Task: estimate the TM result for hexagonal PtPdGe (space group P63mc) (-1.2% biaxial strain in the (0001) plane).
Answer: theoretical band gap 0.00 eV

Experiment gives Kr (solid, Fm-3m) a band gap of 11.7 eV (20 K, optical absorption).
Q: What does HSE06+D3 give for rhombohedral Kr (space group R-3m)?
A: The theoretical band gap is 8.65 eV.